DFT results

HSE06 ΔSCF on r2SCAN+rVV10 geometries run on hydroxylated monoclinic HfO2(001), with 7.6 bridging OH per nm², Hf atom (in C2H6HfN; bonded to N, and to 4 O of the surface) of the adsorbed product of the step O-H* + (O)2Hf(NMe2)2* → (O)3Hf(NMe2)* + HNMe2 (earlier: Hf(NMe2)4 binds at O-H and loses NMe2 as HNMe2, then the grafted group loses NMe2 as HNMe2 to another O-H), coverage 0.95 per nm² (remark: not checked against measurements; the product may have lower forms; less sure for a transition metal in a compound) finished: Hf 4f7/2 BE shift vs. Hf coordinated by 4 N in a free TDMAH molecule = 0.23 eV